{"compound": "monoclinic Rb4As2Se5", "space_group": "No. 8", "method": "hybrid DFT (HSE06)", "calculated smallest valence-to-conduction band separation at the same k-point [eV]": 2.59, "bandgap calculated with spin–orbit coupling (SOC) [eV]": 2.45}